First-principles data

r2SCAN with spin–orbit coupling predicts that gamma-CaCl2·4H2O has a valence spin splitting of 0.00 meV, a valence spin splitting coefficient α of 0.00 eV Å, a conduction spin splitting of 0.00 meV and a conduction spin splitting coefficient α of 0.00 eV Å.
r2SCAN with spin–orbit coupling gives C6H34B20N2O2 (P-1, No. 2) a valence spin splitting of 0.00 meV, a valence spin splitting coefficient α of 0.00 eV Å, a conduction spin splitting of 0.00 meV and a conduction spin splitting coefficient α of 0.00 eV Å.
r2SCAN with spin–orbit coupling predicts that PaAcCa2Sb4 (P2/m, No. 10) has a valence spin splitting of 0.00 meV, a valence spin splitting coefficient α of 0.00 eV Å, a conduction spin splitting of 0.00 meV and a conduction spin splitting coefficient α of 0.00 eV Å.
r2SCAN with spin–orbit coupling gives RhTeI (C2/m) a valence spin splitting of 0.00 meV, a valence spin splitting coefficient α of 0.00 eV Å, a conduction spin splitting of 0.00 meV and a conduction spin splitting coefficient α of 0.00 eV Å.
r2SCAN with spin–orbit coupling gives C12H11N5O6S (P-1, No. 2) a valence spin splitting of 0.00 meV, a valence spin splitting coefficient α of 0.00 eV Å, a conduction spin splitting of 0.00 meV and a conduction spin splitting coefficient α of 0.00 eV Å.
r2SCAN with spin–orbit coupling predicts that RbCs4Br5 (I4/mmm, No. 139) has a valence spin splitting of 0.00 meV, a valence spin splitting coefficient α of 0.00 eV Å, a conduction spin splitting of 0.00 meV and a conduction spin splitting coefficient α of 0.00 eV Å.
r2SCAN with spin–orbit coupling predicts that Rb3Na2CuP2 (P63/mmc) has a valence spin splitting of 0.00 meV, a valence spin splitting coefficient α of 0.00 eV Å, a conduction spin splitting of 0.00 meV and a conduction spin splitting coefficient α of 0.00 eV Å.
r2SCAN with spin–orbit coupling gives Y3Ba3NaSi6O20 (Ama2, No. 40) a valence spin splitting of 1 meV and a conduction spin splitting of 0.00 meV.
r2SCAN with spin–orbit coupling predicts that MgSrGe2O6 (C2/c, No. 15) has a valence spin splitting of 0.00 meV, a valence spin splitting coefficient α of 0.00 eV Å, a conduction spin splitting of 0.00 meV and a conduction spin splitting coefficient α of 0.00 eV Å.
r2SCAN with spin–orbit coupling predicts that PbAsF5 (P1, No. 1) has a valence spin splitting of 20 meV and a conduction spin splitting of 240 meV.
r2SCAN with spin–orbit coupling gives BaB2S4 (P2_1/c, No. 14) a valence spin splitting of 0.00 meV, a valence spin splitting coefficient α of 0.00 eV Å, a conduction spin splitting of 0.00 meV and a conduction spin splitting coefficient α of 0.00 eV Å.
r2SCAN with spin–orbit coupling gives PdLi2P2O7 (Imma, No. 74) a valence spin splitting of 0.00 meV, a valence spin splitting coefficient α of 0.00 eV Å, a conduction spin splitting of 0.00 meV and a conduction spin splitting coefficient α of 0.00 eV Å.